Computed values

| formula | symmetry | theory | result |
|---|---|---|---|
| MnNiSb$_{4}$ | P2/m, #10 | DFT (r2SCAN) | mean Bader charge on manganese atoms 0.53 e; mean Bader charge on nickel atoms -0.25 e; mean Bader charge on antimony atoms -0.07 e |
| Zr6RhGa | R-3 | DFT (r2SCAN) | mean Bader charge on zirconium atoms 0.65 e; mean Bader charge on rhodium atoms -2.34 e; mean Bader charge on gallium atoms -1.57 e |
| K$_{4}$HgAs$_{2}$ | R-3m, #166 | r²SCAN+rVV10 | mean Bader charge on potassium atoms 0.75 e; mean Bader charge on mercury atoms -0.40 e; mean Bader charge on arsenic atoms -1.31 e |
| Ni$_{6}$Cu$_{2}$N | Fm-3m, #225 | DFT (r2SCAN) | mean Bader charge on nickel atoms 0.17 e; mean Bader charge on copper atoms 0.05 e; mean Bader charge on nitrogen atoms -1.12 e |
| CrFeAs2 | Pnnm | DFT (r2SCAN) | mean Bader charge on chromium atoms 0.97 e; mean Bader charge on iron atoms 0.61 e; mean Bader charge on arsenic atoms -0.79 e |
| Sr$_{2}$MnSbO$_{6}$ | I4/m, #87 | r²SCAN+U | mean Bader charge on strontium atoms 1.63 e; mean Bader charge on manganese atoms 1.87 e; mean Bader charge on antimony atoms 3.05 e; mean Bader charge on oxygen atoms -1.36 e |
| BiIn$_{2}$AlS$_{6}$ | C2/c, #15 | r²SCAN+rVV10 | mean Bader charge on bismuth atoms 1.42 e; mean Bader charge on indium atoms 1.40 e; mean Bader charge on aluminum atoms 2.33 e; mean Bader charge on sulfur atoms -1.09 e |
| BaTlBi | P3m1, #156 | r²SCAN+rVV10 | mean Bader charge on barium atoms 1.26 e; mean Bader charge on thallium atoms -0.28 e; mean Bader charge on bismuth atoms -0.98 e |
| Ti$_{2}$P | Pnma, #62 | DFT (r2SCAN) | mean Bader charge on titanium atoms 1.04 e; mean Bader charge on phosphorus atoms -2.08 e |
| LaAuOTe | Cmme, #67 | DFT (r2SCAN) | mean Bader charge on lanthanum atoms 2.02 e; mean Bader charge on gold atoms -0.10 e; mean Bader charge on oxygen atoms -1.36 e; mean Bader charge on tellurium atoms -0.56 e |
| NiAu$_{3}$ | P4/mmm, #123 | DFT (r2SCAN) | mean Bader charge on nickel atoms 0.39 e; mean Bader charge on gold atoms -0.13 e |
| CsCu$_{2}$IBrCl | P2$_{1}$/m, #11 | r²SCAN+rVV10 | mean Bader charge on cesium atoms 0.85 e; mean Bader charge on copper atoms 0.45 e; mean Bader charge on iodine atoms -0.38 e; mean Bader charge on bromine atoms -0.67 e; mean Bader charge on chlorine atoms -0.70 e |
| USiSe | I4/mmm, #139 | DFT (r2SCAN) | mean Bader charge on uranium atoms 1.66 e; mean Bader charge on silicon atoms -0.61 e; mean Bader charge on selenium atoms -1.05 e |
| Sr$_{2}$Zn$_{2}$Sn$_{3}$ | Cmcm, #63 | DFT (r2SCAN) | mean Bader charge on strontium atoms 1.34 e; mean Bader charge on zinc atoms -0.09 e; mean Bader charge on tin atoms -0.83 e |
| Li$_{4}$Sr$_{3}$P$_{4}$ | Immm, #71 | DFT (r2SCAN) | mean Bader charge on lithium atoms 0.86 e; mean Bader charge on strontium atoms 1.39 e; mean Bader charge on phosphorus atoms -1.90 e |
| SiP$_{2}$Se$_{6}$ | R3, #146 | r²SCAN+rVV10 | mean Bader charge on silicon atoms 1.70 e; mean Bader charge on phosphorus atoms 0.36 e; mean Bader charge on selenium atoms -0.40 e |